First-principles data

r²SCAN gives Fe3RuAl12 (space group Amm2) a ΔHf of -0.29 eV/atom.